First-principles data

Within r2SCAN, tetragonal CoFe4Si (101) (space group P4/mmm) (d_slab = 10.6 Å) is found to have a density of states within about 0.2 eV of the Fermi level of 0.494 states/eV per atom, a spin polarisation near the Fermi level of -27.44 % and a largest spin moment on one atom of 3.127 μB.

Within r2SCAN, tetragonal WVGe4 (space group P4/mmm) is found to have a density of states within about 0.2 eV of the Fermi level of 0.355 states/eV per atom.

Within r²SCAN+D3(BJ)-ATM+SOC, rhombohedral AuV6 (10-10) (space group R-3) (d_slab = 9.7 Å) is found to have a density of states within about 0.2 eV of the Fermi level of 1.114 states/eV per atom.

tetragonal RhMo2V3 (110) (space group P4/mmm) (d_slab = 4.3 Å) was studied in r²SCAN+SOC, where its density of states within about 0.2 eV of the Fermi level equals 1.241 states/eV per atom.

Within BEEF-vdW, rhombohedral IrRu4 (10-11) (space group R-3m) (d_slab = 9.2 Å) is found to have a density of states within about 0.2 eV of the Fermi level of 1.332 states/eV per atom.

Within PBEsol, tetragonal Ti4N3 (space group I4/mmm) is found to have a density of states within about 0.2 eV of the Fermi level of 0.531 states/eV per atom.

Within HSE06, the (100) surface of Ni5Al3 (space group Pbam) (7.4 Å film) is found to have a density of states within about 0.2 eV of the Fermi level of 0.373 states/eV per atom.

Within vdW-DF-cx, a slab cut parallel to the (100) plane of Hf2Si (≈10-Å-thick layer) is found to have a density of states within about 0.2 eV of the Fermi level of 0.666 states/eV per atom.

Within r²SCAN+SOC, the (10-10) surface of Y3Pd2Sn3 (space group P-62m) (6.5 Å film) (remark: doubtful) is found to have a density of states within about 0.2 eV of the Fermi level of 0.708 states/eV per atom.

A two-dimensional crystal of 1T''-VTe2 (2 ML) was studied in HSE06+D3(BJ), where its density of states within about 0.2 eV of the Fermi level equals 0.267 states/eV per atom, its spin polarisation near the Fermi level equals 11.76 % and its largest spin moment on one atom equals 2.078 μB.

Within r²SCAN+SOC, tetragonal Zn2Pt2Ba (100) (space group I4/mmm) (d_slab = 8.6 Å) is found to have a density of states within about 0.2 eV of the Fermi level of 0.447 states/eV per atom.

Within PBEsol, the (001) surface of LaCoGe2 (space group Cmcm) (12.6 Å film) is found to have a density of states within about 0.2 eV of the Fermi level of 0.800 states/eV per atom.

Within r2SCAN, a slab cut parallel to the (100) plane of CuPd2Sc (~10 Å thick ({110} of the parent tetragonal lattice), outermost Cu replaced by Ag) is found to have a density of states within about 0.2 eV of the Fermi level of 0.433 states/eV per atom.

Within r2SCAN, orthorhombic CoNbTa (space group Fmmm) is found to have a density of states within about 0.2 eV of the Fermi level of 0.835 states/eV per atom.

Within N12-SX, tetragonal InAu3Sb2 (space group I4/mmm) is found to have a density of states within about 0.2 eV of the Fermi level of 0.296 states/eV per atom.

tetragonal IrSr2N2 (001) (space group I4/mmm) (d_slab = 6.2 Å) was studied in HSE06, where its density of states within about 0.2 eV of the Fermi level equals 0.780 states/eV per atom.

Within HSE06, trigonal Al5Ag (10-10) (space group P-3m1) (d_slab = 9.9 Å) is found to have a density of states within about 0.2 eV of the Fermi level of 0.388 states/eV per atom.

Within HSE06, the (100) surface of NbW4 (space group C2/m) (19.4 Å film) is found to have a density of states within about 0.2 eV of the Fermi level of 0.374 states/eV per atom.

tetragonal Al2BaGe2 (100) (space group I4/mmm) (d_slab = 8.5 Å) was studied in LDA (remark: doubtful), where its density of states within about 0.2 eV of the Fermi level equals 0.467 states/eV per atom.

Within AM05, monoclinic Cu2Au8Mn (001) (space group C2/m) (d_slab = 12.1 Å) is found to have a density of states within about 0.2 eV of the Fermi level of 0.335 states/eV per atom, a spin polarisation near the Fermi level of -7.81 % and a largest spin moment on one atom of 3.968 μB.

tetragonal NiCaO3 (100) (space group I4/mcm) (d_slab = 7.6 Å) was studied in HSE06, where its density of states within about 0.2 eV of the Fermi level equals 0.101 states/eV per atom, its spin polarisation near the Fermi level equals 93.57 % and its largest spin moment on one atom equals 0.999 μB.

The (10-10) surface of CaZnGe (space group P-62m) (17.9 Å film) was studied in LDA, where its density of states within about 0.2 eV of the Fermi level equals 0.215 states/eV per atom.

orthorhombic CuV3 (space group Cmmm) was studied in PBEsol, where its density of states within about 0.2 eV of the Fermi level equals 0.910 states/eV per atom, its mean Fermi velocity equals 3.272 10⁵ m/s, its shear modulus (Hill average) equals 58.14 GPa, its Young's modulus (Hill average) equals 158.2 GPa, its Poisson's ratio (Hill average) equals 0.360 and its longitudinal speed of sound in a polycrystal equals 6.090 km/s.

cubic ZnAuPd2 (110) (space group Fm-3m) (d_slab = 8.8 Å) was studied in HSE06, where its density of states within about 0.2 eV of the Fermi level equals 0.190 states/eV per atom.